Simulation summary

We ran HSE06 ΔSCF on r2SCAN+rVV10 geometries on an I atom (in I3Si; bonded to Si, and to Hf of the surface) of reacted SiI4 (split into I3Si (on Hf and O) and I (on Hf)) on HfO2(-111) (monoclinic, hydroxylated, 2.3 terminal OH nm⁻² + 2.3 bridging OH nm⁻²) (surface concentration Γ = 0.76 nm⁻²) (remark: not checked against measurements; other products may be lower) and found that its I 3d5/2 core-electron binding energy shift (ΔCEBE) relative to I bound to Si in an isolated SiI4 molecule is -0.82 eV.